1. tetragonal Cs2TeI4 (I4/mmm), (101) slab, t_film = 12.9 Å: hybrid DFT (HSE06) avg. NN distance r_NN 3.248 Å, z_max − z_min of the slab's atomic positions 9.985 Å, shortest interatomic distance 2.951 Å
2. tetragonal cesium gold manganese bromide Cs2AuMnBr6 (I4/mmm), (100) slab, t_film = 15.4 Å: hybrid DFT (HSE06) avg. NN distance r_NN 2.716 Å, z_max − z_min of the slab's atomic positions 15.52 Å, shortest interatomic distance 2.409 Å
3. TaNb2 (Cmmm), (010) surface, 13.9 Å film: DFT (r2SCAN) avg. NN distance r_NN 2.799 Å, z_max − z_min of the slab's atomic positions 11.49 Å, shortest interatomic distance 2.768 Å
4. cubic TiNbMnRu intermetallic (F-43m), (110) slab, t_film = 4.3 Å: DFT (r2SCAN) (remark: doubtful) avg. NN distance r_NN 2.547 Å, z_max − z_min of the slab's atomic positions 2.388 Å, shortest interatomic distance 2.504 Å
5. Sc4ZrN5 (Immm), (010) surface, 8.9 Å film: DFT (r2SCAN) avg. NN distance r_NN 2.191 Å, z_max − z_min of the slab's atomic positions 6.752 Å, shortest interatomic distance 2.107 Å
6. PtPdNi2 (R-3m), (11-20) surface, 6.6 Å film: DFT (r2SCAN) avg. NN distance r_NN 2.466 Å, z_max − z_min of the slab's atomic positions 5.457 Å, shortest interatomic distance 2.310 Å
7. Fe2CoNi4 (R3m), (11-20) surface, 3.7 Å film: DFT (PBEsol) avg. NN distance r_NN 2.329 Å, z_max − z_min of the slab's atomic positions 2.365 Å, shortest interatomic distance 2.207 Å
8. tetragonal IrAuSn4 intermetallic (P4/mmm), (101) slab, t_film = 7.5 Å: DFT (r2SCAN) avg. NN distance r_NN 2.750 Å, z_max − z_min of the slab's atomic positions 5.765 Å, shortest interatomic distance 2.679 Å
9. RuPdGa2 intermetallic, (110) thin film, ca. 9 Å thick, outermost gallium exchanged for indium: DFT (PBEsol) avg. NN distance r_NN 2.562 Å, thickness excluding van der Waals radii 7.354 Å, minimum distance d_min from a substitution site to any atom in the rest of the slab 2.667 Å
10. Sc2Cu2Zn (P4/mbm), (100) surface, 10.5 Å film: DFT (r2SCAN) avg. NN distance r_NN 2.579 Å, z_max − z_min of the slab's atomic positions 9.101 Å, shortest interatomic distance 2.486 Å
11. Ru2CoNi3 (P3m1), (11-20) surface, 3.9 Å film: DFT (PBEsol) avg. NN distance r_NN 2.331 Å, z_max − z_min of the slab's atomic positions 2.487 Å, shortest interatomic distance 2.209 Å
12. monoclinic palladium nickel telluride Pd2NiTe4 (C2/m), (001) slab, t_film = 11.6 Å: DFT (r2SCAN) avg. NN distance r_NN 2.609 Å, z_max − z_min of the slab's atomic positions 10.77 Å, shortest interatomic distance 2.538 Å